Compound, Symmetry, System, Functional, Remark, "First (lowest) phonon-scattering resonance frequency, from phase shifts, whether sharp or broad [THz]"
w-aluminium nitride, -, "silicon on the nitrogen site (Si_N), +1 charge state with 2 unpaired e⁻", r2SCAN + T-matrix, not checked against measurements; the defect's scattering is probably a little low; a charged defect's resonance can depend on the cell's size; leaves out scattering by the defect's spin or reorientation, 3.8
4H-carborundum, -, "nickel on the silicon site (Ni_Si), 4H structure, defect on Si_h with net charge -1 and 3 unpaired electrons", PBEsol (partly with r2SCAN force constants) + T-matrix, "not checked against measurements; the defect's scattering is probably a little low; a charged defect's resonance can depend on the cell's size; leaves out scattering by the defect's spin or reorientation; from a small supercell, whose images affect the defect strongly", 5.7
alpha-aluminum(III) oxide, "R-3c, rhombohedral", "cobalt on the aluminum site (Co_Al), -1 charge state with 3 unpaired e⁻", r2SCAN + T-matrix, not checked against measurements; the defect's scattering is probably a little low; a charged defect's resonance can depend on the cell's size; leaves out scattering by the defect's spin or reorientation, 5.5
IGZO, "R3m, rhombohedral", "arsenic interstitial (As_i), ordered structure, +3 charge state", PBEsol (partly with r2SCAN force constants) + T-matrix, "not checked against measurements; the defect's scattering is probably a little low; a charged defect's resonance can depend on the cell's size; the real, disordered material conducts heat much less well; rough, as an atom is too loosely held to be harmonic", 0.72
wurtzite indium mononitride, "P63mc, hexagonal", "molybdenum on the indium site (Mo_In), net charge +3 e", r2SCAN + T-matrix, not checked against measurements; the defect's scattering is probably a little low; a charged defect's resonance can depend on the cell's size; the change in the bonds probably reaches beyond the atoms calculated, 5.6
diamond (carbon), -, "substitutional cerium impurity (Ce_C), net charge +2 e", r2SCAN + T-matrix, not checked against measurements, 5.2
beta-gallium sesquioxide, "C2/m, monoclinic", "silicon on the gallium site (Si_Ga), Ga tetrahedral site, q = +1", r2SCAN + T-matrix, not checked against measurements; the defect's scattering is probably a little low; a charged defect's resonance can depend on the cell's size, 5.8